Simulation summary

ruthenium nickel germanide (Ru4NiGe5) (C2/m) | DFT-r2SCAN | E_f: -0.10 eV/atom
Pt4Cu3AgBi8 (P-3m1) | MACE-MPA-0 (machine-learned potential) | E_f: -0.14 eV/atom
Cu2TeBr6 (R-3) | r²SCAN+D3(BJ) | E_f: -0.54 eV/atom
magnesium cadmium zinc telluride (MgCd3Zn2Te6) (P3m1) | DFT-PBEsol | E_f: -0.44 eV/atom
Nb2Ta2SiP7 (P1) | DFT-r2SCAN | E_f: -0.66 eV/atom
tungsten vanadium sulfide (WVS4) (R3m) | r²SCAN+D3(BJ) (remark: doubtful: it includes the strain energy of another functional's geometry) | E_f: -1.04 eV/atom
BiAs7Te12 (Pm) | rVV10 (remark: doubtful: it relaxed to a cell whose proportions differ from the given one's by over 8%) | E_f: 0.02 eV/atom
intermetallic W5Mn3 (I4/mmm) | DFT-r2SCAN (remark: doubtful) | E_f: 0.21 eV/atom
intermetallic Co4Pd5In (P4/mmm) | DFT-HSE06 (remark: doubtful: the cell isn't fully relaxed) | E_f: -0.37 eV/atom
rubidium uranium fluoride (Rb2UF6) (P-62m) | DFT-HSE06 | E_f: -3.63 eV/atom
intermetallic Y2AuCd (Fm-3m) | DFT-HSE06 (remark: doubtful: it includes the strain energy of another functional's geometry) | E_f: -0.62 eV/atom
intermetallic Ni7PdIn4 (P-6m2) | MACE-MPA-0 (machine-learned potential) | E_f: -0.06 eV/atom
ScLuH2ClI3 (P3m1) | rVV10 | E_f: -1.41 eV/atom
TiWMo2Co12 (P-6m2) | DFT-PBEsol | E_f: -0.17 eV/atom
intermetallic Mo3Co2Ni (P-6m2) | PET-OMat-S (machine-learned potential) | E_f: 0.18 eV/atom
intermetallic Sc4Ir2Zn (R-3m) | PET-OMat-S (machine-learned potential) | E_f: -0.75 eV/atom
titanium palladium silicide (TiPd5Si) (P4/mmm) | DFT-HSE06 | E_f: -0.83 eV/atom
Y2Ru6Al3B (P-6m2) | MACE-MPA-0 (machine-learned potential) | E_f: -0.34 eV/atom
lanthanum yttrium arsenide (La5YAs6) (C2/m) | DFT-PBEsol | E_f: -1.54 eV/atom
hafnium vanadium gallium carbide (HfV3Ga2C2) (P3m1) | PET-OMAD-S (machine-learned potential) | E_f: -0.59 eV/atom
Sc6CuAuAl4 (I4/mmm) | optB88-vdW (remark: doubtful: it includes the strain energy of another functional's geometry) | E_f: -0.51 eV/atom
Cd5MgS4Te2 (P3m1) | DFT-PBEsol | E_f: -0.59 eV/atom
MoWSe6 (P4mm) | WC (remark: doubtful: it includes the strain energy of another functional's geometry) | E_f: 0.19 eV/atom
TaCoNi2Al4 (P4/mmm) | DFT-r2SCAN (remark: doubtful: it includes the strain energy of another functional's geometry) | E_f: -0.43 eV/atom